compound & symmetry & case & theory & remark & result \\
\hline
unsupported (010) nanosheet comprising 6 cationic layers of m-HfO2 (P21/c) & - & 1 HF(ads) per side per cell, cell area 26 Å² & HSE06 on r2SCAN+rVV10 geometries & this method missed its lab check; sensitive to the arrangement of H; the k-mesh can miss a band edge & ionization energy from the bulk VBM averaged over both surfaces 8.63 eV \\
amorphous InGaZnO4 & - & O atom (bonded to 2 In and 1 Ga; 2.73 Å from the defect) at an O vacancy holding one H (charge -1; as H on metal; the missing O was bonded to 1 In, 2 Ga and 1 Zn; nearest metals Ga at 1.8 Å, Ga at 2.1 Å, In at 2.3 Å, Zn at 2.4 Å and In at 3.7 Å) & HSE06 on r2SCAN geometries & such values missed their lab check; a learned potential made the glass; metals trap two of the electrons, and in HSE06 such forms are almost never as stable as charge +1 & C_Q (e²qQ/h) of ¹⁷O 4.95 MHz \\
gaseous InMe2(NMe3)⁻ & - & anion of: dimethyl(trimethylamine)indium & ωB97M-V//ωB97X-D3(BJ) & - & ground-state spin multiplicity (2S + 1) 1 \\
V_O in TiN(001)/m-HfO2(010)/TiN(001) with 3.7 additional O/nm² & - & within the monoclinic HfO2 layer, d = 4.3 Å from the electrode's outermost plane, interface 2, 4 Hf neighbours, 9.4×10¹³ cm^-2 & LAK & one site in one model; includes a wider rearrangement of the stack; not checked against measurements & defect formation energy at the electrode Fermi level, referenced to O2 molecules 5.64 eV; scavenging energy to move this site's O into the electrode (negative if favourable), on an inner site of the electrode's N, which is pushed towards the interface or into it 6.91 eV; oxygen scavenging energy of this site, with the O filling an existing N vacancy of the electrode (negative = favorable) 1.46 eV; O transfer energy from this site to the nearer interface (negative = favourable) 3.36 eV \\
gas-phase dissociation Ti(NCO)(OMe)3⁻ → Ti(NCO)(OMe)2⁻ + OCH3 & - & - & ωB97M-V//ωB97X-D3(BJ) & not checked against measurements; a ground state's spin is unsure & dissociation energy at 0 K 4.30 eV \\
gaseous Ir(Me-amd)(C2H4) & - & name: (N,N'-dimethylacetamidinato)(ethylene)iridium & ωB97M-V//ωB97X-D3(BJ) & not checked against measurements & vertical ionisation energy (VIE) 6.41 eV; adiabatic ionization energy 6.21 eV; adiabatic electron affinity 0.97 eV; vertical detachment energy (VDE) of the anion 1.52 eV \\
amorphous Al2O3 with 7.2 OH/nm² & - & reaction Mo(CO)6 → Mo(CO)5* + CO at a full inhibitor layer of (dimethylamino)trimethylsilane (bound by SiMe3(NMe2) + H* → SiC3H9* + C2H7N; 2.7 per nm²), 1.11 nm² periodic slab, gas held at 10 Pa & transition-state theory on HSE06-D3(BJ)//r2SCAN+rVV10 & not checked against measurements; from a constrained structure, not a true saddle; one patch of a glass that a learned potential made; the slab has a lower form; with estimated vibrations & Arrhenius E_a of the reaction from the adsorbed state at 250 °C 2.29 eV; log10 of the rate constant from the adsorbed state in s⁻¹ at 250 °C -9.8; log10 of the reverse rate constant in s⁻¹ at 250 °C 12.4; lg of the reactive collision probability at the surface at 250 °C -20.5 \\
tetragonal rutile O2Sn & - & substitutional magnesium on the tin site (Mg_Sn), charge 0, spin 1, about C2v symmetry, nucleus: Sn with 6 O at 2.01 to 2.08 Å, 4.68 Å from the atom with the most spin, mean of 2 alike & r2SCAN on HSE06 geometries & - & N↑ − N↓ in the atom's Voronoi cell -0.001 electrons \\
AlN & P63mc, No. 186 & intrinsic I_2 fault on the (0001) plane, ε_zz = +3% (z ∥ plane normal), enthalpy at the corresponding fixed σ_zz & LDA on r2SCAN geometries & not checked against measurements & fault energy per unit area 136 mJ/m² \\
lone Au adatom on the bare (001) facet of tetragonal W2N (isotypic with β-Mo2N) & - & - & transition-state theory on RPBE with rev-vdW-DF2's prefactor & the same calculation in r2SCAN+rVV10 missed its lab check on barriers; the surface is metastable, as it has a lower form & surface-diffusion hop rate per path, second-lowest-barrier direction, 25 °C 52 s⁻¹; surface-diffusion hop rate per path, second-lowest-barrier direction, 100 °C 7400 s⁻¹; surface-diffusion hop rate per path, second-lowest-barrier direction, 250 °C 2.1e+06 s⁻¹; surface-diffusion hop rate per path, second-lowest-barrier direction, 400 °C 4.9e+07 s⁻¹ \\
an isolated pair of neutral Be and W atoms & - & lowest electronic state found, relative to the separate atoms & scalar-relativistic r2SCAN & not checked against measurements; lacks spin-orbit coupling, which matters here & energy relative to the separated atoms at R = 2.2 Å -1.442 eV \\
gaseous SeOCl & - & name: chlorooxoselenium & ωB97M-V//ωB97X-D3(BJ) & - & Se 4p character of the orbital vacated on vertical ionization 55 %; O 2p character of the orbital vacated on vertical ionization 34 %; Cl 3p character of the orbital vacated on vertical ionization 10 %; root-mean-square (RMS) radius of the orbital from which the electron is removed in vertical ionization 1.6 Å \\
gas-phase dissociative electron attachment e⁻ + TeCl(OEt) → Te(OEt) + Cl⁻ & - & - & CCSD(T)//ωB97X-D3(BJ) & not checked against measurements & thermodynamic threshold energy at 0 K -0.78 eV \\
wurtzite AlN with Mg on 16.7% of the cation sites and Ti on 16.7% of the cation sites & - & (0001) film at +1% biaxial strain, one quasi-random Al32Mg8Ti8N48 cell & PBEsol & the same calculation in r2SCAN+rVV10 missed its lab check & ion-clamped dielectric constant perpendicular to c 5.43; ε∞ (E ∥ c) 5.84 \\
wurtzite GaN & P63mc & interstitial Mo, net spin 2 μB at charge +4 and 3 μB at charge +3, in a metastable form at charge +4 & HSE06 & such energies were too low in their lab check & vertical photoluminescence energy for electron capture at charge +4 1.98 eV; vertical excitation energy from the VBM to the defect level, initial charge state +4 1.24 eV \\
bare tungsten(110) & - & reaction MoCl5 → MoCl5* (between the inhibitors) at a full inhibitor layer of hexanethiol (bound by HexSH → C6H13S* + ½ H2; 6.1 per nm²), less one molecule per cell,, 1.48 nm² periodic slab, gas held at 10 Pa & transition-state theory on optB88-vdW//r2SCAN+rVV10 & not checked against measurements; each molecule is taken to wait as the bound ion; from a constrained structure, not a true saddle; the adsorbed precursor is ionized, so this holds only at about one per cell; the inhibitors move aside, over an unknown barrier; the reference layer relaxed to a lower form; the top may be a constrained point on the way into the layer; with estimated vibrations & Arrhenius E_a of the reaction from the adsorbed state at 400 °C 1.42 eV; log10 of the rate constant from the adsorbed state in s⁻¹ at 400 °C 1.5 \\
monoclinic ZrO2 & P21/c & interstitial H next to interstitial O, charge 0, spin 1/2, about C1 symmetry, nucleus: Zr with 7 O at 2.04 to 2.30 Å, 2.22 Å from the atom with the most spin & HSE06 & this charge is never the stable one; the isotropic part lacks core polarization & axial hyperfine parameter b of ⁹¹Zr (defined by A∥ = a + 2b) 0.50 MHz \\
adsorbed Ta(CH3O)2(NH3) species on the N-terminated (10-11) facet of ε-phase TaN & - & - & optB88-vdW//rev-vdW-DF2 & the same calculation in rev-vdW-DF2 missed its lab check & energy of formation from Ta(s), CH4(g), H2O(g), NH3(g) and H2(g) -2.53 eV \\
gaseous Ga(CH2SiMe3)Cl2 & - & name: dichloro(trimethylsilylmethyl)gallium & PBE0-D3(BJ)//ωB97X-D3(BJ) & - & vertical ionisation energy (VIE) 9.81 eV \\
N adsorbed on clean Mo(100), coverage 5.1 nm⁻² & - & reaction N(g) → N(surface), 0.79 nm² supercell & rev-vdW-DF2//r2SCAN+rVV10 & r2SCAN+rVV10 missed its lab check; r2SCAN+rVV10's magnetism here may be an artefact & coverage-averaged reaction energy, 0 → this coverage -7.73 eV \\
Si & - & oxygen–carbon complex (O_i–C_i), total magnetic moment 1 μB for q = +1 and 0 μB for q = 0 & HISS & - & configuration-coordinate difference ΔQ between the q = +1 and q = 0 equilibrium geometries 0.81 amu^½ Å; maximum displacement of any atom between the q = +1 and q = 0 geometries 0.06 Å \\
electron-attachment-induced fragmentation of gaseous Cr(OH) into OH⁻ and a neutral chromium atom & - & - & PBE0-D3(BJ)//ωB97X-D3(BJ) & not checked against measurements & thermodynamic threshold energy at 0 K 1.89 eV \\
ZnMe2 adsorbed on bare Co(0001) & - & coverage 1.19 per nm², reacted: split into ZnCH3 (on Co) and CH3 (on Co), 1 Zn-C bond opened & vdW-DF2 & the same calculation in r2SCAN+rVV10 missed its lab check; other products may be lower & E_ads for reactive adsorption from the gas phase (negative if exothermic) -0.88 eV \\
first intermediate in the aqueous cleavage of the Si-O bond of Si(OH)F2-OSiH3 (a cluster model of SiO2) by acid hydrolysis with H3O⁺ & - & 3 further explicit waters, etchant at 1 mol/L, associative path; at this point: adduct & ωB97M-V/SMD//B3LYP-D4 & - & Wiberg bond index of the Si–O bond to the leaving group 0.71; IAO atomic charge at the Si centre 2.00 e; IAO-derived partial atomic charge on the O being displaced -1.03 e \\